First-principles data

| formula | case | theory | remark | result |
|---|---|---|---|---|
| amorphous Al2O3 between W(110) electrodes | O atom (bonded to 3 Al at 1.85 to 1.86 Å; 4.0 Å into the amorphous Al2O3 from the electrode's outer plane) in a stack | PBEsol ΔSCF on r2SCAN geometries | atoms' shifts narrowly missed their lab check; one small model of the interface; the stack has a lower, rebuilt form; the oxide's binding energies are probably too high | core-level O 1s binding energy (from the Fermi level, calibrated to one measured line) 531.86 eV |
| clean Ru(0001) surface | reaction Ru(EtCp)2 → C14H17Ru* + H* (by C-H scission; Ru(EtCp)2 = bis(ethylcyclopentadienyl)ruthenium) at a full inhibitor layer of trimethylamine (bound by NMe3 → C3H8N* + ½ H2; 3.2 per nm²), surface cell area 1.57 nm², p = 10 Pa | transition-state theory on optB88-vdW//r2SCAN+rVV10 | not checked against measurements; an unconfirmed saddle; assumes that the H is carried off; with estimated vibrations | log10 of the net rate per site in s⁻¹, ignoring competing reactions (150 °C) -3.8; log10 of the net rate per site in s⁻¹, ignoring competing reactions (250 °C) -3.4; log10 of the net rate per site in s⁻¹, ignoring competing reactions (350 °C) -3.1 |
| GeCl2(OH)-OGeH3 cluster model of GeO2 at the second transition state of Ge–O bond hydrolysis by liquid water | 3 further explicit waters, in pure water, associative path; at this point: H transfer | ωB97M-V/SMD//B3LYP-D4 | - | Ge-O Wiberg bond order (bond to the leaving group) 0.75; intrinsic atomic orbital charge on the central Ge 1.45 e; intrinsic atomic orbital charge on the leaving O -0.91 e |
| Cu(111) slab, initially bare, with Cl surface coverage of 6.1 atoms per square nanometre | reaction 1/2 Cl2(g) → Cl(surface), in-plane supercell area: 0.66 nm2 | RPBE//r2SCAN+rVV10 | r2SCAN+rVV10 missed its lab check | mean reaction energy (from zero up to this coverage) -1.49 eV; mean reaction energy (from 4.6 per nm² up to this coverage) -1.50 eV |
| wurtzite AlN with Ca on 16.7% of the cation sites and Hf on 16.7% of the cation sites | stress-free, one quasi-random Al32Ca8Hf8N48 cell | DFT-PBEsol | - | static permittivity perpendicular to c (at fixed strain) 10.27; static permittivity along c (at fixed strain) 13.26 |
| GaN(10-10) with each surface Ga terminated by one F and each surface N by one H | etch step *NH + HF(g) → F (on 1 Ga) + *NH-H (HF splitting its H-F bond), lateral cell size: 0.99 nm² | RPBE//r2SCAN+rVV10 | not checked against measurements | adsorption energy before reaction (negative if bound) -0.20 eV; reaction energy (from the separated reactants to the product) 1.40 eV |
| (0001) face of wurtzite-structure ZnO after hydroxylation, carrying 5.6 OH bridges per nm² | O atom (bonded to H and C, and to Zn of the surface; accepting an H bond from O, donating an H bond to O) of intact adsorbed EtOH, adsorbate coverage of 0.92 per nm² | r2SCAN+rVV10 | the slab has an unscreened polarization field; at best metastable, as a reacted form is lower; a bond of the surface opens | bond length O-H 1.11 Å; bond length O-C 1.43 Å; bond length O-Zn (to the surface) 2.05 Å; hydrogen-bond length from H to its acceptor (accepted from O) 2.02 Å; hydrogen-bond length from H to its acceptor (donated to O) 1.33 Å; height above the adsorbate-free surface's top heavy atom 0.7 Å |
| diffusion of the interstitial H along the Σ7 (321)[-111] symmetric tilt grain boundary in diamond-cubic Si | charge state 0 | DFT-r2SCAN | not checked against measurements | migration barrier (along [-111]) 1.00 eV; migration barrier (along [1-45]) 1.00 eV; migration barrier in the easiest direction minus the bulk's 0.61 eV; migration barrier in the easiest direction minus the bulk's, plus the segregation energy -0.40 eV |
| hexafluorobutadiene adsorbed on bare anatase TiO2(101) | coverage 0.86 per nm², intact | r2SCAN+rVV10 | not checked against measurements; at best metastable, as a reacted form is lower in r2SCAN+rVV10 | adsorption energy (negative if bound) -0.86 eV |
| α-cristobalite SiO2(101) with 4.9 single Si-OH groups per nm² | reaction O-H* + BCl3 → O-BCl2* + HCl (first ligand exchange), 1.63 nm² simulation cell | r2SCAN+rVV10 | this method missed its lab check on barriers; a lower path may exist; other bonds change too | transition-state energy (relative to the separated reactants) -0.32 eV; reverse barrier (from the adsorbed products) 0.74 eV |
| gaseous C2H3F⁺ | doublet, cation of: fluoroethylene | ωB97X-D3(BJ) | - | Hirshfeld charge on the CH2 group 0.46 e; Hirshfeld charge on the CH group 0.44 e; Hirshfeld charge on the F atom 0.10 e; Hirshfeld spin population on the CH2 group 0.56; Hirshfeld spin population on the CH group 0.32; Hirshfeld spin population on the F atom 0.13 |
| the aqueous cleavage of the Si-N bond of Si(NHSiH3)(OH)2-NHSiH3 (a cluster model of silicon nitride) by H3PO4 | 3 further explicit waters, etchant at 1 mol/L, associative path | ωB97M-V/SMD//B3LYP-D4 | this method missed its lab check | electronic energy of the reactant complex relative to the separated reactants -52.8 kJ/mol; electronic energy of the first transition state relative to the separated reactants (Si-O forms) -38.8 kJ/mol; electronic energy of the intermediate relative to the separated reactants (adduct) -86.1 kJ/mol; electronic energy of the second transition state relative to the separated reactants (Si-N breaks) -57.5 kJ/mol; electronic energy of the product complex relative to the separated reactants -112.2 kJ/mol |
| Ir/Ir(111), single adatom at an A-type step with alternating Ir and Ti edge atoms | - | transition-state theory on PBEsol with r2SCAN+rVV10's prefactor | the same calculation in r2SCAN+rVV10 missed its lab check on barriers; the added element's arrangement is assumed; the prefactor is assumed, and may be tenfold off | rate per path of descending the step by exchange (25 °C) 3.5e+10 s⁻¹; rate per path of descending the step by exchange (100 °C) 8.2e+10 s⁻¹ |
| gas-phase reaction SnHMe3 → SnMe3 + H | - | a collision-limit estimate on r2SCAN-D4//PBE0-D3(BJ) | not checked against measurements | log10 of an upper bound on the high-pressure rate constant in s⁻¹ (200 °C) -17.2; log10 of an upper bound on the high-pressure rate constant in s⁻¹ (300 °C) -11.3; log10 of an upper bound on the high-pressure rate constant in s⁻¹ (400 °C) -7.1 |
| free-standing (100) slab of monoclinic (P21/c) HfO2 with 6 cation layers | top and bottom surfaces each with 1 × (3 O exchanged for 2 N) per 27 Å² cell | HSE06 on r2SCAN+rVV10 geometries | this method missed its lab check; the k-mesh can miss a band edge | ionisation energy (from the bulk band edge, face with the higher vacuum level) 6.69 eV; ionisation energy (from the bulk band edge, face with the lower vacuum level) 6.57 eV |
| the aqueous cleavage of the Si-Si bond of SiH2(OH)-SiH2F (a cluster model of silicon) by water | 3 further explicit waters, in pure water, associative path | ωB97M-V/SMD//B3LYP-D4 | this method missed its lab check | gas-phase electronic part of the Gibbs energy barrier at 25 °C 70.3 kJ/mol; continuum solvation part of the Gibbs energy barrier at 25 °C -25.0 kJ/mol; zero-point part of the Gibbs energy barrier at 25 °C 8.0 kJ/mol; thermal enthalpy part of the Gibbs energy barrier at 25 °C -4.0 kJ/mol; entropic (-TΔS) part of the Gibbs energy barrier at 25 °C 50.2 kJ/mol |
| free-standing (001) slab of polar orthorhombic (Pca21) ZrO2 with 6 cation layers | polar axis ∥ c, 2 (O → NH)/27 Å² on each face, +/− faces defined by as-cut P | one-shot HSE06 on r2SCAN+rVV10 orbitals and geometries | not checked against measurements; the film left that phase as it relaxed, and what it became depends on the search; rough, as the bare film leaves this phase | energy change from the bare film (per O replaced by NH, taking up NH3 and giving off H2O, negative if favorable) 1.014 eV |
| bare W(110) | reaction MoCl5 → MoCl4* + Cl* at a full inhibitor layer of butanethiol (bound by BuSH → C4H9* + S* + ½ H2; 2.7 per nm²), 1.48 nm² cell, gas at 10 Pa | transition-state theory on optB88-vdW//r2SCAN+rVV10 | not checked against measurements; its electronic state is in doubt; the inhibitors move aside, over an unknown barrier; the product can fall back, so it assumes a further step that takes 1 s; with estimated vibrations | log10 of the net rate per site in s⁻¹, ignoring competing reactions (250 °C) 1.8; log10 of the net rate per site in s⁻¹, ignoring competing reactions (400 °C) 1.6; log10 of the net rate per site in s⁻¹, ignoring competing reactions (550 °C) 1.5 |
| Ge-site-doped SiGe (F-43m) with 8.7×10²⁰ Bi atoms per cm³ (3.7% of that sublattice) | ordered alloy, neutral dopants in a periodic supercell, undoped r2SCAN lattice parameters, without SOC | TASK on r2SCAN geometries | not checked against measurements | energy of the conduction valley at L relative to the band edge (undoped host) 0.541 eV; change on doping in the energy of the conduction valley at L relative to the band edge 0.034 eV |
| t-HfO2 (101) slab in vacuum (P42/nmc, 6 cation layers) | indexed on a 3.6 × 3.6 × 5.2 Å cell, bare, doped with 1 Ti for Hf per 45 Å² cell, dopants in the outermost cation layer | PBEsol on r2SCAN+rVV10 geometries | the same calculation in r2SCAN+rVV10 missed its lab check; includes the doped film's leaving its phase | segregation energy from the film's middle (negative if favorable) -0.838 eV per Ti |
| Al2O3 on the In-terminated InAs(001) surface | In atom (bonded to 1 H at 1.70 Å, 1 O at 2.13 Å and 2 As at 2.60 to 2.61 Å; 0.8 Å into the InAs from the interface) in a stack | HSE06 ΔSCF | atoms' shifts narrowly missed their lab check; one small model of the interface | core-level In 3d binding-energy shift (relative to the mean line inside the InAs) -0.34 eV |
| 4H-SiC | Co_i, 4H polytype, charge 0, spin 1/2, about Cs symmetry, nucleus: Co with 4 C at 1.94 to 2.03 Å and 6 Si at 2.20 to 2.32 Å, part of the defect and with the most spin | DD-PBE0 on HSE06 geometries | transition-metal guests' couplings missed their lab check; this charge is never the stable one; the orbital term is left out, and may be large | isotropic ⁵⁹Co hyperfine coupling a -110 MHz; axial ⁵⁹Co hyperfine coupling b (A∥ = a + 2b) -117 MHz |
| NO adsorbed on Pt(111) | - | detailed balance with unit sticking on rev-vdW-DF2 | this method missed its lab check on binding energies | log10 of the desorption rate constant in s⁻¹ (200 °C) -4.6; log10 of the desorption rate constant in s⁻¹ (300 °C) -0.9; log10 of the desorption rate constant in s⁻¹ (400 °C) 1.7 |
| gaseous C6H5I | name: iodobenzene | ωB97M-V//ωB97X-D3(BJ) | not checked against measurements | adiabatic electron affinity 0.40 eV; anion vertical detachment energy 2.10 eV |
| RP-structured Sr5Ti4O13 | (001) film at +0.5% biaxial strain, space group Cc, the ideal Ruddlesden-Popper cell's axes a ≤ b | DFT-PBEsol | the same calculation in r2SCAN+rVV10 missed its lab check; functionals disagree on whether it's polar; the cell is polar, so this may be a frozen ferroelectric's response; r2SCAN+rVV10 missed a lab check of how strain shifts anatase's soft mode | soft-mode frequency along a 37 cm-1; soft-mode frequency along b 37 cm-1; soft-mode frequency along c 169 cm-1; soft-mode share of the ionic permittivity along a 0.12; soft-mode share of the ionic permittivity along b 0.12; soft-mode share of the ionic permittivity along c 0.10 |
| reaction AlH2(EtCp)* → AlH2* + (EtCp)* on Al/Ni-terminated NiAl(110) | - | rev-vdW-DF2 | this method missed its lab check; the saddle has no imaginary mode on a rigid slab; the barrier may be far too high, as the path may not begin at the reactant's lowest pose; DFT didn't follow the whole path; the saddle is mainly another motion than the bond's breaking | activation barrier from the adsorbed reactant 0.66 eV; energy of the transition state relative to the gas-phase reactant -1.60 eV |
| Ni(CH2CHCH2)2* ⟶ Ni(CH2CHCH2)(CH2CHCH)* + H* at the Ni-terminated (100) facet of δ-phase Ni2Si (lattice constants b < a < c) | - | r2SCAN+rVV10//rev-vdW-DF2 | this method puts whole depositions too far uphill | reaction energy (each species adsorbed separately) 0.08 eV |
| the reaction HCO* → CH* + O* on Co/Si-terminated CoSi(100) | - | optB88-vdW//rev-vdW-DF2 | not checked against measurements | reaction energy (each species adsorbed separately) -0.47 eV |
| oxygen interstitial (O_i) in a-InGaZnO4 quenched at a rate of 3 K/ps | at a site where it rests at charge 0 as a peroxide ion, with O bonded to Ga at 1.98 Å, In at 2.39 Å, In at 2.48 Å, and O bonded to Zn at 2.09 Å, Zn at 2.12 Å, Ga at 2.13 Å | HISS | a learned potential made the glass; not checked against measurements, and a related check on crystals missed; one site in one model; includes a lasting rearrangement of the glass | transition level below conduction band (0/-2) 1.19 eV; transition level above valence band (0/-2) 2.40 eV |
| gas-phase reaction Co(iPr-amd)2 + NH3 → Co(NH2)(iPr-amd) + HiPr-amd | iPr-amd: N,N'-diisopropylacetamidinato | ωB97M(2)//PBE0-D3(BJ) | not checked against measurements | reaction enthalpy at 298 K 101.0 kJ/mol |
| aqueous-phase reaction in which peroxyacetic acid oxidizes the Ge-Ge bond of the germanium model cluster Ge(GeH3)F2-GeH3 | 3 extra explicit H2O, [etchant] = 1 M, multistep oxidation pathway | ωB97M-V/SMD//B3LYP-D4 | this method missed its lab check; ωB97M-V's barriers for Ge and SiGe are far above those from measured etch rates | gas-phase electronic part of the Gibbs energy barrier at 25 °C 61.0 kJ/mol; continuum solvation part of the Gibbs energy barrier at 25 °C -5.4 kJ/mol; zero-point part of the Gibbs energy barrier at 25 °C 2.1 kJ/mol; thermal enthalpy part of the Gibbs energy barrier at 25 °C -0.1 kJ/mol; entropic (-TΔS) part of the Gibbs energy barrier at 25 °C 54.9 kJ/mol |
| 2L α-In2Se3 (AbBcA/BaCcB, tetrahedral sides outward) | 4 GPa pressure applied perpendicular to the layers, first letter is the lowest site, anion sites in capitals | rev-vdW-DF2 | not checked against measurements; a layer's own planes slip at some shifts, so it may keep its form only by symmetry | valence band maximum relative to the vacuum above -4.917 eV; conduction band minimum relative to the vacuum above -4.730 eV |